the aqueous conversion of [Ce(NO3)(OH)(H2O)6]²⁺ (distorted capped square antiprismatic, singlet, ligand bound by 2 O) to [Ce(NO3)(OH)(H2O)5]²⁺ (square antiprismatic, singlet, ligand bound by 2 O), balanced by liquid water; ligand, in any protonation state: nitrate by PBE0-D3(BJ)/SMD//B3LYP-D4 with no outer waters (remark: not checked against measurements) -> standard free energy change ΔG° at 25 °C 3.8 kJ/mol